crystal, system, theory, remark, result
•C≡Si_3 centre near the polar-face 4H-SiC/SiO2 interface, "0.8 Å into the 4H-SiC from interface 2, the C face, (000-1), of 4H-SiC against SiO2, total charge 0, reaction: C-F → bare C + F in a nearby bond", HSE06 + transition-state theory with a kT/h prefactor, one path at one site in one model; the products have a lower arrangement; a lower spin state wasn't relaxed; not checked against measurements, log10 of the reverse rate in s⁻¹ at 125 °C 9.9; log10 of the reverse rate in s⁻¹ at 400 °C 11.4
Mn(SO4)(OH)(H2O)4⁻ (aq), "distorted octahedral, sextet, ligand bound by 1 sulfuryl O; ligand, in any protonation state: sulfate", ωB97M-V/SMD//B3LYP-D4 with no outer waters, -, Wiberg bond order of the Mn–O bond to the ligand's sulfuryl group 0.20; Mn–OH Wiberg bond index 0.29; minimum Mn–water Wiberg bond order 0.08; largest Wiberg index between manganese and any aqua ligand 0.14